Simulation summary

r2SCAN predicts that α-tantalum oxide phosphate has a high-frequency dielectric constant ε<sub>∞</sub> (r2SCAN) of 3.77.
r2SCAN predicts that Li<sub>3</sub>Ta<sub>3</sub>OS<sub>2</sub>F<sub>12</sub> (space group P4/n, no. 85) has a high-frequency dielectric constant ε<sub>∞</sub> (r2SCAN) of 2.66.
r2SCAN predicts that LuScH2O2 (space group P-4m2, #115) has a high-frequency dielectric constant ε<sub>∞</sub> (r2SCAN) of 4.98.
r2SCAN predicts that BaMg2Bi2 (space group P-3m1) has a high-frequency dielectric constant ε<sub>∞</sub> (r2SCAN) of 10.53.
r2SCAN predicts that CaV<sub>4</sub>O<sub>11</sub> (space group C2/m, no. 12) has a high-frequency dielectric constant ε<sub>∞</sub> (r2SCAN) of 3.85.
r2SCAN predicts that barium metasilicate (BaSiO<sub>3</sub>) (space group P-1, no. 2) has a high-frequency dielectric constant ε<sub>∞</sub> (r2SCAN) of 2.82.
r2SCAN predicts that Zn<sub>2</sub>BeO<sub>3</sub> (space group Imm2, no. 44) has a high-frequency dielectric constant ε<sub>∞</sub> (r2SCAN) of 3.77.
Experimentally, GaN (F-43m) has an electronic permittivity of 5.35 (zinc blende, single crystal, 300 K). r2SCAN predicts that zinc blende gallium mononitride has a high-frequency dielectric constant ε<sub>∞</sub> (r2SCAN) of 5.50.
r2SCAN gives Be<sub>2</sub>Si<sub>2</sub>C<sub>3</sub> (space group P4<sub>2</sub>/nmc, no. 137) a high-frequency dielectric constant ε<sub>∞</sub> (r2SCAN) of 6.76.
r2SCAN gives Be<sub>3</sub>AlPSe<sub>3</sub> (space group Pmc2<sub>1</sub>, no. 26) a high-frequency dielectric constant ε<sub>∞</sub> (r2SCAN) of 6.06.
r2SCAN predicts that Al<sub>2</sub>H<sub>3</sub>F<sub>3</sub> (space group R32, no. 155) has a high-frequency dielectric constant ε<sub>∞</sub> (r2SCAN) of 2.63.
r2SCAN gives Ga<sub>4</sub>SiO<sub>8</sub> (space group C2/m, no. 12) a high-frequency dielectric constant ε<sub>∞</sub> (r2SCAN) of 3.47.
r2SCAN predicts that CsGaTe<sub>2</sub> (space group C2/c, no. 15) has a high-frequency dielectric constant ε<sub>∞</sub> (r2SCAN) of 5.23.
r2SCAN gives Cs<sub>2</sub>NaAs<sub>3</sub>O<sub>9</sub> (space group P6<sub>3</sub>/m, no. 176) a high-frequency dielectric constant ε<sub>∞</sub> (r2SCAN) of 2.59.
r2SCAN gives Zn<sub>3</sub>Ga<sub>2</sub>Te<sub>4</sub> (space group Pmm2, no. 25) a high-frequency dielectric constant ε<sub>∞</sub> (r2SCAN) of 10.06.
r2SCAN gives In<sub>4</sub>As<sub>3</sub>P (space group Pmm2, no. 25) a high-frequency dielectric constant ε<sub>∞</sub> (r2SCAN) of 12.07.